Relaxed structures from a DFT study of Au at the coincidence interface of Cu(111) with Ta-terminated WC-type TaN(0001)

They can include metastable forms and reference structures, such as a clean host or a free molecule. Learned potentials proposed many of the starting structures, and made any amorphous part.

A slab (AuCu84N27Ta36), relaxed in r2SCAN with the first 30 atoms held:
148
Lattice="7.5849 4.3791 0 -7.5849 4.3791 0 0 0 36.35" pbc="T T F"
N 2.486 1.462 13.709
N -0.051 2.927 13.709
N 5.006 2.927 13.709
N -2.579 4.377 13.709
N 2.478 4.377 13.709
N 7.534 4.377 13.709
N -0.042 5.842 13.709
N 5.014 5.842 13.709
N 2.478 7.306 13.709
Ta -0.865 1.463 15.178
Ta -3.431 2.9 15.178
Ta 1.625 2.899 15.178
Ta -5.961 4.404 15.178
Ta -0.904 4.404 15.178
Ta 4.153 4.404 15.178
Ta -3.393 5.842 15.178
Ta 1.663 5.842 15.178
Ta -0.903 7.279 15.178
Cu -1.906 1.466 17.493
Cu 0.795 1.462 17.453
Cu -5.442 3.501 17.493
Cu -0.385 3.501 17.493
Cu 4.671 3.501 17.493
Cu -2.908 3.8 17.493
Cu 2.148 3.8 17.493
Cu -4.435 5.845 17.493
Cu -1.733 5.841 17.453
Cu 0.622 5.845 17.493
Cu 3.323 5.841 17.453
Cu -0.38 8.179 17.493
Au 7.537 4.384 4.408
Ta -0.914 1.504 6.482
Ta -3.419 2.922 6.512
Ta 1.645 2.934 6.497
Ta -5.9 4.382 6.482
Ta -0.89 4.382 6.512
Ta 4.152 4.382 6.496
Ta -3.419 5.842 6.512
Ta 1.645 5.83 6.496
Ta -0.914 7.261 6.481
N 7.537 4.382 7.943
N 2.486 1.464 7.97
N -0.049 2.929 7.97
N 5.004 2.919 7.97
N -2.576 4.382 7.98
N 2.481 4.382 7.965
N -0.049 5.836 7.97
N 5.005 5.846 7.97
N 2.487 7.3 7.97
Ta -0.889 1.46 9.381
Ta -3.419 2.922 9.393
Ta 1.637 2.921 9.386
Ta -5.95 4.382 9.381
Ta -0.891 4.382 9.393
Ta 4.168 4.382 9.386
Ta -3.418 5.841 9.393
Ta 1.637 5.843 9.386
Ta -0.889 7.304 9.38
N 2.479 1.462 10.837
N -0.047 2.921 10.837
N 5.01 2.924 10.837
N -2.576 4.382 10.842
N 2.481 4.382 10.836
N 7.537 4.382 10.832
N -0.047 5.844 10.837
N 5.01 5.841 10.837
N 2.479 7.302 10.837
Ta -0.891 1.462 12.282
Ta -3.419 2.922 12.285
Ta 1.638 2.922 12.284
Ta -5.947 4.381 12.282
Ta -0.89 4.381 12.285
Ta 4.167 4.381 12.284
Ta -3.419 5.842 12.285
Ta 1.638 5.842 12.284
Ta -0.89 7.302 12.282
Cu -0.482 0.772 19.57
Cu -4.22 2.917 19.57
Cu -1.732 2.924 19.563
Cu 0.837 2.917 19.57
Cu 3.325 2.924 19.563
Cu -5.549 5.082 19.571
Cu -0.492 5.082 19.571
Cu 4.564 5.082 19.571
Cu -3.01 5.151 19.57
Cu 2.046 5.151 19.57
Cu -1.692 7.297 19.57
Cu 0.797 7.303 19.563
Cu -2.991 2.188 21.636
Cu -0.464 2.202 21.635
Cu 2.066 2.188 21.636
Cu -6.797 4.382 21.636
Cu -4.26 4.385 21.632
Cu -1.74 4.382 21.636
Cu 0.797 4.385 21.632
Cu 3.317 4.382 21.636
Cu 5.853 4.385 21.631
Cu -2.992 6.581 21.635
Cu -0.462 6.567 21.636
Cu 2.065 6.581 21.635
Cu -1.729 1.465 23.699
Cu 0.798 1.465 23.698
Cu -5.523 3.656 23.701
Cu -2.996 3.654 23.7
Cu -0.467 3.656 23.701
Cu 2.06 3.654 23.7
Cu 4.59 3.656 23.701
Cu -4.258 5.844 23.699
Cu -1.731 5.844 23.698
Cu 0.799 5.844 23.699
Cu 3.326 5.844 23.698
Cu -0.468 8.033 23.7
Cu -0.465 0.737 25.764
Cu -4.257 2.926 25.765
Cu -1.729 2.926 25.764
Cu 0.799 2.926 25.765
Cu 3.328 2.926 25.764
Cu -5.522 5.116 25.765
Cu -2.993 5.116 25.764
Cu -0.465 5.116 25.765
Cu 2.064 5.116 25.764
Cu 4.592 5.116 25.765
Cu -1.729 7.305 25.765
Cu 0.799 7.305 25.764
Cu -2.99 2.199 27.823
Cu -0.461 2.198 27.824
Cu 2.067 2.199 27.823
Cu -6.782 4.388 27.823
Cu -4.254 4.388 27.823
Cu -1.725 4.388 27.823
Cu 0.803 4.389 27.823
Cu 3.331 4.388 27.823
Cu 5.859 4.388 27.823
Cu -2.989 6.577 27.824
Cu -0.461 6.578 27.823
Cu 2.067 6.577 27.824
Cu -1.726 1.468 29.864
Cu 0.802 1.468 29.865
Cu -5.518 3.658 29.864
Cu -2.991 3.658 29.864
Cu -0.462 3.658 29.864
Cu 2.066 3.658 29.864
Cu 4.595 3.658 29.864
Cu -4.254 5.847 29.864
Cu -1.726 5.847 29.865
Cu 0.802 5.848 29.864
Cu 3.331 5.847 29.865
Cu -0.462 8.037 29.864

A slab (AuCu83N27Ta36), relaxed in r2SCAN with the first 30 atoms held:
147
Lattice="7.5849 4.3791 0 -7.5849 4.3791 0 0 0 36.35" pbc="T T F"
N 2.486 1.462 13.709
N -0.051 2.927 13.709
N 5.006 2.927 13.709
N -2.579 4.377 13.709
N 2.478 4.377 13.709
N 7.534 4.377 13.709
N -0.042 5.842 13.709
N 5.014 5.842 13.709
N 2.478 7.306 13.709
Ta -0.865 1.463 15.178
Ta -3.431 2.9 15.178
Ta 1.625 2.899 15.178
Ta -5.961 4.404 15.178
Ta -0.904 4.404 15.178
Ta 4.153 4.404 15.178
Ta -3.393 5.842 15.178
Ta 1.663 5.842 15.178
Ta -0.903 7.279 15.178
Cu -1.906 1.466 17.493
Cu 0.795 1.462 17.453
Cu -5.442 3.501 17.493
Cu -0.385 3.501 17.493
Cu 4.671 3.501 17.493
Cu -2.908 3.8 17.493
Cu 2.148 3.8 17.493
Cu -4.435 5.845 17.493
Cu -1.733 5.841 17.453
Cu 0.622 5.845 17.493
Cu 3.323 5.841 17.453
Cu -0.38 8.179 17.493
Ta -0.891 1.462 6.5
Ta -3.419 2.922 6.5
Ta 1.638 2.922 6.5
Ta -5.947 4.382 6.5
Ta -0.89 4.382 6.5
Ta 4.166 4.382 6.5
Ta -3.419 5.841 6.5
Ta 1.638 5.841 6.5
Ta -0.89 7.301 6.5
N 2.481 1.462 7.971
N -0.048 2.922 7.971
N 5.009 2.922 7.971
N -2.576 4.382 7.971
N 2.48 4.382 7.971
N 7.537 4.382 7.971
N -0.048 5.842 7.971
N 5.009 5.842 7.971
N 2.48 7.301 7.971
Ta -0.891 1.462 9.386
Ta -3.419 2.922 9.386
Ta 1.638 2.922 9.386
Ta -5.947 4.382 9.386
Ta -0.89 4.382 9.386
Ta 4.166 4.382 9.386
Ta -3.419 5.841 9.386
Ta 1.638 5.841 9.386
Ta -0.89 7.301 9.386
N 2.481 1.462 10.837
N -0.048 2.922 10.837
N 5.009 2.922 10.837
N -2.576 4.382 10.837
N 2.48 4.381 10.837
N 7.537 4.381 10.837
N -0.047 5.841 10.837
N 5.009 5.841 10.837
N 2.48 7.301 10.837
Ta -0.891 1.462 12.284
Ta -3.419 2.922 12.284
Ta 1.638 2.922 12.284
Ta -5.947 4.381 12.284
Ta -0.89 4.381 12.284
Ta 4.166 4.381 12.284
Ta -3.419 5.841 12.284
Ta 1.638 5.841 12.284
Ta -0.89 7.301 12.284
Cu -0.482 0.771 19.571
Cu -4.22 2.917 19.571
Cu -1.731 2.923 19.563
Cu 0.837 2.917 19.571
Cu 3.325 2.923 19.564
Cu -5.548 5.082 19.571
Cu -0.492 5.081 19.571
Cu 2.047 5.15 19.571
Cu 4.565 5.081 19.571
Cu -3.01 5.15 19.57
Cu -1.692 7.296 19.571
Cu 0.797 7.302 19.563
Cu -2.991 2.187 21.637
Cu -0.464 2.2 21.637
Cu 2.066 2.187 21.638
Cu -6.796 4.381 21.637
Cu -4.26 4.384 21.632
Cu -1.739 4.381 21.637
Cu 0.797 4.384 21.634
Cu 3.317 4.381 21.639
Cu 5.853 4.383 21.633
Cu -2.991 6.579 21.637
Cu -0.462 6.566 21.636
Cu 2.065 6.58 21.637
Cu -1.73 1.463 23.7
Cu 0.797 1.465 23.701
Cu -5.523 3.656 23.701
Cu -2.996 3.653 23.7
Cu -0.466 3.654 23.703
Cu 2.061 3.653 23.705
Cu 4.59 3.654 23.703
Cu -4.257 5.843 23.702
Cu -1.729 5.842 23.699
Cu 0.8 5.842 23.702
Cu 3.325 5.843 23.701
Cu -0.468 8.032 23.7
Cu -0.465 0.735 25.765
Cu -4.257 2.926 25.765
Cu -1.729 2.923 25.765
Cu 0.801 2.925 25.773
Cu 3.328 2.925 25.772
Cu -5.521 5.115 25.765
Cu -2.991 5.114 25.765
Cu -0.464 5.114 25.765
Cu 2.065 5.114 25.772
Cu 4.592 5.115 25.765
Cu -1.727 7.303 25.765
Cu 0.801 7.305 25.764
Cu -2.99 2.197 27.823
Cu -0.462 2.196 27.826
Cu 2.068 2.186 27.826
Cu -6.782 4.387 27.822
Cu -4.252 4.388 27.822
Cu -1.724 4.385 27.822
Cu 0.794 4.393 27.826
Cu 3.342 4.392 27.826
Cu 5.86 4.386 27.822
Cu -2.987 6.575 27.826
Cu -0.46 6.577 27.822
Cu 2.068 6.578 27.826
Cu 0.776 1.422 29.888
Cu -1.726 1.466 29.864
Cu -5.518 3.657 29.863
Cu -2.99 3.656 29.864
Cu -0.513 3.655 29.887
Cu 4.647 3.656 29.887
Cu -4.228 5.802 29.887
Cu -1.725 5.845 29.864
Cu 0.777 5.891 29.887
Cu 3.356 5.891 29.888
Cu -0.462 8.035 29.864
Au 2.067 3.656 30.089

A slab (AuCu83N27Ta36), relaxed in r2SCAN with the first 30 atoms held:
147
Lattice="7.5849 4.3791 0 -7.5849 4.3791 0 0 0 36.35" pbc="T T F"
N 2.486 1.462 13.709
N -0.051 2.927 13.709
N 5.006 2.927 13.709
N -2.579 4.377 13.709
N 2.478 4.377 13.709
N 7.534 4.377 13.709
N -0.042 5.842 13.709
N 5.014 5.842 13.709
N 2.478 7.306 13.709
Ta -0.865 1.463 15.178
Ta -3.431 2.9 15.178
Ta 1.625 2.899 15.178
Ta -5.961 4.404 15.178
Ta -0.904 4.404 15.178
Ta 4.153 4.404 15.178
Ta -3.393 5.842 15.178
Ta 1.663 5.842 15.178
Ta -0.903 7.279 15.178
Cu -1.906 1.466 17.493
Cu 0.795 1.462 17.453
Cu -5.442 3.501 17.493
Cu -0.385 3.501 17.493
Cu 4.671 3.501 17.493
Cu -2.908 3.8 17.493
Cu 2.148 3.8 17.493
Cu -4.435 5.845 17.493
Cu -1.733 5.841 17.453
Cu 0.622 5.845 17.493
Cu 3.323 5.841 17.453
Cu -0.38 8.179 17.493
Au 2.482 4.378 4.409
Ta -0.89 1.461 6.512
Ta -3.412 2.933 6.496
Ta 1.614 2.88 6.482
Ta -5.946 4.381 6.512
Ta -0.904 4.381 6.496
Ta 4.214 4.381 6.482
Ta -3.412 5.829 6.497
Ta 1.614 5.882 6.481
Ta -0.89 7.3 6.512
N 2.481 4.381 7.943
N 2.479 1.456 7.971
N -0.052 2.917 7.97
N 5.015 2.92 7.97
N -2.576 4.381 7.965
N 7.537 4.381 7.98
N -0.052 5.845 7.97
N 5.015 5.843 7.97
N 2.479 7.306 7.97
Ta -0.89 1.461 9.393
Ta -3.419 2.92 9.386
Ta 1.639 2.924 9.381
Ta -5.947 4.381 9.393
Ta -0.889 4.381 9.386
Ta 4.164 4.381 9.381
Ta -3.419 5.842 9.386
Ta 1.639 5.838 9.38
Ta -0.89 7.301 9.393
N 2.481 1.464 10.837
N -0.047 2.923 10.837
N 5.007 2.922 10.837
N -2.576 4.381 10.836
N 2.481 4.381 10.832
N 7.537 4.381 10.842
N -0.046 5.84 10.837
N 5.008 5.841 10.837
N 2.481 7.299 10.837
Ta -0.891 1.462 12.285
Ta -3.418 2.922 12.284
Ta 1.638 2.922 12.283
Ta -5.946 4.381 12.285
Ta -0.89 4.381 12.284
Ta 4.166 4.381 12.282
Ta -3.419 5.841 12.284
Ta 1.638 5.841 12.283
Ta -0.89 7.301 12.285
Cu -0.483 0.771 19.57
Cu -4.22 2.917 19.57
Cu -1.732 2.924 19.563
Cu 0.836 2.917 19.571
Cu 3.325 2.924 19.563
Cu -5.548 5.082 19.571
Cu -0.492 5.082 19.571
Cu 4.564 5.082 19.572
Cu -3.01 5.15 19.569
Cu 2.046 5.151 19.571
Cu -1.692 7.296 19.57
Cu 0.796 7.304 19.562
Cu -2.992 2.188 21.635
Cu -0.464 2.201 21.635
Cu 2.066 2.189 21.639
Cu -6.797 4.383 21.636
Cu -4.259 4.386 21.631
Cu -1.739 4.381 21.636
Cu 0.798 4.384 21.634
Cu 3.316 4.382 21.639
Cu 5.853 4.383 21.631
Cu -2.991 6.581 21.636
Cu -0.461 6.567 21.636
Cu 2.065 6.581 21.636
Cu -1.732 1.463 23.696
Cu 0.796 1.467 23.7
Cu -5.523 3.66 23.697
Cu -2.995 3.653 23.698
Cu -0.465 3.655 23.702
Cu 2.06 3.654 23.708
Cu 4.589 3.655 23.702
Cu -4.256 5.846 23.702
Cu -1.728 5.843 23.694
Cu 0.801 5.844 23.701
Cu 3.324 5.844 23.7
Cu -0.468 8.034 23.698
Cu -0.467 0.739 25.76
Cu -4.259 2.93 25.76
Cu -1.728 2.923 25.759
Cu 0.803 2.929 25.775
Cu 3.327 2.928 25.774
Cu -5.52 5.125 25.763
Cu -2.988 5.118 25.76
Cu -0.456 5.113 25.763
Cu 2.065 5.114 25.774
Cu 4.587 5.113 25.764
Cu -1.727 7.302 25.76
Cu 0.804 7.308 25.759
Cu -2.991 2.196 27.81
Cu -0.452 2.203 27.82
Cu -6.78 4.39 27.809
Cu -4.257 4.391 27.809
Cu -1.722 4.388 27.809
Cu 5.856 4.389 27.809
Cu -2.998 6.582 27.82
Cu -0.461 6.575 27.809
Cu 2.067 6.568 27.82
Cu 2.067 2.222 27.859
Cu 0.823 4.377 27.859
Cu 3.311 4.376 27.858
Cu 0.789 1.448 29.831
Cu -0.487 3.657 29.83
Cu 4.619 3.656 29.83
Cu -4.241 5.828 29.832
Cu 0.791 5.87 29.831
Cu 3.341 5.869 29.831
Cu -1.729 1.467 29.857
Cu -5.519 3.661 29.858
Cu -2.991 3.658 29.864
Cu -1.724 5.846 29.859
Cu -0.463 8.037 29.864
